First-principles data

## In7P2Sb5 in R3m
PET-MAD-S 1.6+D3(BJ) (machine-learned potential) results
single-crystal elastic constant C44: 19.18 GPa
Poisson's ratio (Hill): 0.307
Vickers hardness (empirical model): 3.282 GPa
longitudinal acoustic velocity (polycrystalline average): 3.758 km/s
polycrystalline transverse sound velocity: 1.984 km/s
θD^el: 208.7 K

## MgHfPtZn in F-43m
DFT (PBEsol) results
single-crystal elastic constant C44: 80.23 GPa
Poisson's ratio (Hill): 0.336
longitudinal acoustic velocity (polycrystalline average): 4.162 km/s
polycrystalline transverse sound velocity: 2.069 km/s
θD^el: 270.8 K

## Al6As5Sb in P-4m2
PET-OMat-S (machine-learned potential) results
single-crystal elastic constant C44: 47.29 GPa
Poisson's ratio (Hill): 0.256
Vickers hardness (empirical model): 5.624 GPa
longitudinal acoustic velocity (polycrystalline average): 5.535 km/s
polycrystalline transverse sound velocity: 3.171 km/s
θD^el: 360.6 K

## Ga2AlBN4 in P-42m
PET-OMAD-S (machine-learned potential) results
single-crystal elastic constant C44: 177.6 GPa
Poisson's ratio (Hill): 0.243
Vickers hardness (empirical model): 20.69 GPa
longitudinal acoustic velocity (polycrystalline average): 8.943 km/s
polycrystalline transverse sound velocity: 5.208 km/s
θD^el: 809.8 K

## Li4Co in I4/m
DFT (PBEsol) results
single-crystal elastic constant C44: 12.82 GPa
largest local magnetic moment (spin contribution): 1.422 Bohr magnetons

## MgLaScIn in F-43m
SG4 results
single-crystal elastic constant C44: 54.16 GPa
Poisson's ratio (Hill): 0.273

## CoAu3 in R-3m
EAM (force field) results
single-crystal elastic constant C44: 31.30 GPa
Poisson's ratio (Hill): 0.402
longitudinal acoustic velocity (polycrystalline average): 3.591 km/s
polycrystalline transverse sound velocity: 1.456 km/s
θD^el: 196.5 K

## AuSbO4 in I-4
DFT (PBEsol) results
single-crystal elastic constant C44: 16.11 GPa

## Mg3Zn4O7 in R3m
MACE-MPA-0 (machine-learned potential) results
single-crystal elastic constant C44: 38.18 GPa
Poisson's ratio (Hill): 0.338
longitudinal acoustic velocity (polycrystalline average): 6.540 km/s
polycrystalline transverse sound velocity: 3.236 km/s
θD^el: 468.1 K

## Hf3ScP4 in P3m1
SevenNet-l3i5 (machine-learned potential) results
single-crystal elastic constant C44: 78.14 GPa
Poisson's ratio (Hill): 0.304
longitudinal acoustic velocity (polycrystalline average): 5.161 km/s
polycrystalline transverse sound velocity: 2.738 km/s
θD^el: 345.8 K

## SrLiSF in P4/nmm
PET-MAD-S 1.6 (machine-learned potential) results
single-crystal elastic constant C44: 36.76 GPa
Poisson's ratio (Hill): 0.235
longitudinal acoustic velocity (polycrystalline average): 5.377 km/s
polycrystalline transverse sound velocity: 3.163 km/s
θD^el: 401.9 K

## Mg2Mn5Se2Te5 in R3m
SevenNet-0 (machine-learned potential) results
remark: not the ground state
single-crystal elastic constant C44: 6.70 GPa
Poisson's ratio (Hill): 0.391
longitudinal acoustic velocity (polycrystalline average): 3.584 km/s
polycrystalline transverse sound velocity: 1.519 km/s
θD^el: 162.9 K

## B3P2N in P3m1
PET-OMAD-S (machine-learned potential) results
single-crystal elastic constant C44: 140.2 GPa
Poisson's ratio (Hill): 0.231
Vickers hardness (empirical model): 19.68 GPa
longitudinal acoustic velocity (polycrystalline average): 10.93 km/s
polycrystalline transverse sound velocity: 6.465 km/s
θD^el: 1002 K

## LaScPt2Zn in I-4m2
SevenNet-0 (machine-learned potential) results
single-crystal elastic constant C44: 21.59 GPa
Poisson's ratio (Hill): 0.418
longitudinal acoustic velocity (polycrystalline average): 3.500 km/s
polycrystalline transverse sound velocity: 1.313 km/s
θD^el: 160.8 K

## Ti2AgCu in P4mm
EAM (force field) results
remark: doubtful: it relaxed to a cell whose proportions differ from the given one's by over 8%
single-crystal elastic constant C44: 68.47 GPa
Poisson's ratio (Hill): 0.366
longitudinal acoustic velocity (polycrystalline average): 4.466 km/s
polycrystalline transverse sound velocity: 2.050 km/s
θD^el: 270.6 K

## GaAl3As2Sb2 in P3m1
PET-OMat-S (machine-learned potential) results
single-crystal elastic constant C44: 26.06 GPa
Poisson's ratio (Hill): 0.256
Vickers hardness (empirical model): 4.688 GPa
longitudinal acoustic velocity (polycrystalline average): 4.750 km/s
polycrystalline transverse sound velocity: 2.720 km/s
θD^el: 300.2 K

## Ta2CdC in P6_3/mmc
PET-MAD-S 1.6 (machine-learned potential) results
single-crystal elastic constant C44: 84.91 GPa
Poisson's ratio (Hill): 0.282
longitudinal acoustic velocity (polycrystalline average): 4.739 km/s
polycrystalline transverse sound velocity: 2.613 km/s
θD^el: 349.5 K

## In3B2P2As3 in R3m
MACE-MPA-0 (machine-learned potential) results
single-crystal elastic constant C44: 16.32 GPa
Poisson's ratio (Hill): 0.414
Vickers hardness (empirical model): 1.870 GPa
longitudinal acoustic velocity (polycrystalline average): 4.167 km/s
polycrystalline transverse sound velocity: 1.593 km/s
θD^el: 191.4 K

## BaPt in R-3m
HSE06 hybrid DFT results
single-crystal elastic constant C44: 1.78 GPa
Poisson's ratio (Hill): 0.378

## Y3Sc2AlN6 in P4/mmm
PET-MAD-S 1.6 (machine-learned potential) results
single-crystal elastic constant C44: 139.9 GPa
Poisson's ratio (Hill): 0.174
longitudinal acoustic velocity (polycrystalline average): 8.235 km/s
polycrystalline transverse sound velocity: 5.174 km/s
θD^el: 725.1 K

## Cd3Mg5S6Se2 in P3m1
MACE-MPA-0 (machine-learned potential) results
single-crystal elastic constant C44: 13.76 GPa
Poisson's ratio (Hill): 0.359
longitudinal acoustic velocity (polycrystalline average): 4.644 km/s
polycrystalline transverse sound velocity: 2.179 km/s
θD^el: 248.8 K

## Al2NP in R3m
PET-OMat-S (machine-learned potential) results
single-crystal elastic constant C44: 44.98 GPa
Poisson's ratio (Hill): 0.303
Vickers hardness (empirical model): 7.445 GPa
longitudinal acoustic velocity (polycrystalline average): 8.041 km/s
polycrystalline transverse sound velocity: 4.277 km/s
θD^el: 573.9 K

## Sr2BaAl in P4mm
SevenNet-0 (machine-learned potential) results
single-crystal elastic constant C44: 8.37 GPa
Poisson's ratio (Hill): 0.308
longitudinal acoustic velocity (polycrystalline average): 2.921 km/s
polycrystalline transverse sound velocity: 1.540 km/s
θD^el: 143.9 K

## Al2BP2As in I-4m2
PET-OMat-S (machine-learned potential) results
single-crystal elastic constant C44: 59.36 GPa
Poisson's ratio (Hill): 0.262
Vickers hardness (empirical model): 7.937 GPa
longitudinal acoustic velocity (polycrystalline average): 7.317 km/s
polycrystalline transverse sound velocity: 4.157 km/s
θD^el: 521.7 K

## Ti5Ru4Al in P4/mmm
MACE-MPA-0 (machine-learned potential) results
single-crystal elastic constant C44: 79.04 GPa
Poisson's ratio (Hill): 0.316
longitudinal acoustic velocity (polycrystalline average): 6.181 km/s
polycrystalline transverse sound velocity: 3.205 km/s
θD^el: 434.4 K

## Zr3PtCu2Zn3 in P-62m
PET-OMat-S (machine-learned potential) results
remark: doubtful: it relaxed to a cell whose proportions differ from the given one's by over 8%
single-crystal elastic constant C44: 70.34 GPa
Poisson's ratio (Hill): 0.348
longitudinal acoustic velocity (polycrystalline average): 4.615 km/s
polycrystalline transverse sound velocity: 2.228 km/s
θD^el: 290.8 K

## Cd2Hg2Se3Te in P3m1
SevenNet-l3i5 (machine-learned potential) results
single-crystal elastic constant C44: 10.69 GPa
Poisson's ratio (Hill): 0.366
longitudinal acoustic velocity (polycrystalline average): 2.924 km/s
polycrystalline transverse sound velocity: 1.343 km/s
θD^el: 141.9 K

## LaNi4Zn2 in I4/mmm
PET-OMat-S (machine-learned potential) results
single-crystal elastic constant C44: 36.36 GPa
Poisson's ratio (Hill): 0.342
longitudinal acoustic velocity (polycrystalline average): 4.448 km/s
polycrystalline transverse sound velocity: 2.181 km/s
θD^el: 299.3 K

## Zn2Hg2SSe3 in P3m1
Stillinger-Weber (force field) results
single-crystal elastic constant C44: 21.22 GPa
Poisson's ratio (Hill): 0.326
longitudinal acoustic velocity (polycrystalline average): 3.814 km/s
polycrystalline transverse sound velocity: 1.936 km/s
θD^el: 222.0 K

## NaTlSe2 in P-6m2
DFT (PBEsol) results
single-crystal elastic constant C44: 13.67 GPa
Poisson's ratio (Hill): 0.341
longitudinal acoustic velocity (polycrystalline average): 2.667 km/s
polycrystalline transverse sound velocity: 1.309 km/s
θD^el: 144.2 K

## Bi2CrAlO6 in R3
SevenNet-l3i5 (machine-learned potential) results
single-crystal elastic constant C44: 59.88 GPa
Poisson's ratio (Hill): 0.272
longitudinal acoustic velocity (polycrystalline average): 4.975 km/s
polycrystalline transverse sound velocity: 2.785 km/s
θD^el: 404.1 K

## MgCd4S2Te3 in R3m
DFT (PBEsol) results
single-crystal elastic constant C44: 12.31 GPa
Poisson's ratio (Hill): 0.357
longitudinal acoustic velocity (polycrystalline average): 3.554 km/s
polycrystalline transverse sound velocity: 1.675 km/s
θD^el: 180.8 K